Computed values

At the r2SCAN+rVV10 level, a rearranged model of OH-containing a-SiO2 with HF adsorbed at an areal density of 5.5 nm⁻² (1.45 nm² cell) (remark: a rebuilt layer, which a real surface needn't reach; from a provisional projection; one patch of a glass that a learned potential made) shows an arithmetic mean of the F-Si ICOHP over added F atoms bonded to 1 Si of -8.70 eV and an ICOBI_avg (F–Si) for added F with 1 F–Si bonds of 0.64.

According to r2SCAN+rVV10, a rearranged form of amorphous Si3N4 with NH2 and NH, after replacing 2.6 NH2 per nm² by F (1.16 nm² cell) (remark: from a provisional projection; one patch of a glass that a learned potential made) has an arithmetic mean of the F-Si ICOHP over added F atoms bonded to 1 Si of -8.62 eV and an ICOBI_avg (F–Si) for added F with 1 F–Si bonds of 0.64.

According to r2SCAN+rVV10, H-terminated Si(100)-(2×1), one H per dimer atom, with 0.8 HF per nm² adsorbed (1.18 nm² cell) (remark: a rebuilt layer, which a real surface needn't reach; from a provisional projection) has an arithmetic mean of the F-Si ICOHP over added F atoms bonded to 1 Si of -7.99 eV and an ICOBI_avg (F–Si) for added F with 1 F–Si bonds of 0.65.

According to r2SCAN+rVV10, Si0.5Ge0.5(100)-(2×1) with one H per dimer atom, after taking up 3.3 HF per nm² (1.23 nm² cell) (remark: a rebuilt layer, which a real surface needn't reach; from a provisional projection; one random arrangement of the alloy) has an arithmetic mean of the F-Si ICOHP over added F atoms bonded to 1 Si of -8.51 eV and an ICOBI_avg (F–Si) for added F with 1 F–Si bonds of 0.67.

According to r2SCAN+rVV10, initially clean NiSi(010) (Pnma setting, b the shortest axis) after adsorption of 14.2 F/nm² (1.13 nm² cell) (remark: a rebuilt layer, which a real surface needn't reach; from a provisional projection; the starting surface has a lower form) has an arithmetic mean of the F-Si ICOHP over added F atoms bonded to 1 Si of -8.39 eV and an ICOBI_avg (F–Si) for added F with 1 F–Si bonds of 0.65.

According to r2SCAN+rVV10, initially bare CoSi2(111), ending in a Si-Co-Si trilayer, after adsorbing 3.6 F per nm² (1.10 nm² cell) (remark: from a provisional projection) has an arithmetic mean of the F-Si ICOHP over added F atoms bonded to 1 Si of -7.97 eV and an ICOBI_avg (F–Si) for added F with 1 F–Si bonds of 0.63.

According to r2SCAN+rVV10, 4H-SiC(0001), with one OH on each top Si atom, after replacing 1.0 OH per nm² by F (0.98 nm² cell) (remark: from a provisional projection; on the hexagonally stacked one of this polytype's two terraces; the starting surface has a lower form) has an arithmetic mean of the F-Si ICOHP over added F atoms bonded to 1 Si of -8.53 eV and an ICOBI_avg (F–Si) for added F with 1 F–Si bonds of 0.64.